Simulation summary

Compound	System	Theory	Remark	Log10 of the uptake rate on TiN(100) over that on SiO2 (150 °C)
bare (100) face of TiN vs. amorphous SiO₂ with 4.1 OH per nm²	initial uptake of tricarbonyl(trimethylenemethane)ruthenium after the inhibitor ethanol (100 Pa; a full layer wherever it stays), precursor gas at 10 Pa	transition-state theory on r2SCAN+rVV10 (no better than guessing on published processes)	this method missed its lab check on sticking probabilities; first steps on ideal surfaces, not a film's selectivity; one patch of a glass that a learned potential made; the reference surface relaxed to a lower form; the slab has a lower form; this approach missed its lab check on selectivity; uptake on TiN(100) may be too low	-22.5